Simulation summary

## Rh3IrV12 (Fm-3, #202)
MACE-MPA-0 (machine-learned potential) results
ΔEf: -0.36 eV/atom

## Au3Hf2(100) surface (P4/nmm, #129), 7.0 Å film
rev-vdW-DF2 results
remark: doubtful: it includes the strain energy of another functional's geometry
E_surf: 2.20 J/m²

## CdCa2Sb2(010) surface (Pnma, #62), 4.6 Å film
r2SCAN results
electron affinity (EA): 3.22 eV

## ZrHfSe2Te2 (P-3m1, #164), neutral Hf antisite on the Zr site, 48-atom cell
HSE12s results
density of states within about 0.4 eV of the Fermi energy: 0.087 states/eV per atom

## Ag3Cl4F2 (Imm2)
r²SCAN+D3(BJ) results
density of states within about 0.4 eV of the Fermi energy: 0.639 states/eV per atom

## In5CaO8 (F-43m, #216), neutral O-site vacancy (next to 1 Ca and 3 In), 56-atom cell
HSE06 results
density of states within about 0.4 eV of the Fermi energy: 0.083 states/eV per atom

## BiBO3 (bismuth orthoborate) (P21/c, #14), (100) slab, 12.4 Å film
HSE06 results
E_surf: 0.19 J/m²

## NiPt4Ti5Ge5 (Cm, #8), neutral Ge-site vacancy (site 2 of 5), 45-atom cell, from the pure elements
r²SCAN+rVV10 results
E_f: 4.34 eV

## ZrS3 (zirconium trisulfide), free-standing 2D crystal
HSE06 results
electron affinity (EA): 4.59 eV

## Ti4MgN5 (Immm, #71)
r²SCAN+rVV10 results
V/N: 9.5 Å^3/atom

## ZnAg2Mg(110) surface (Fm-3m, #225), 6.8 Å film
r2SCAN results
density of states within about 0.2 eV of the Fermi energy: 0.389 states/eV per atom

## Sn6Au3Pd (P3m1, #156)
PBEsol results
minimum optical phonon frequency ω_min at the Γ point (imaginary modes negative): 26.46 cm⁻¹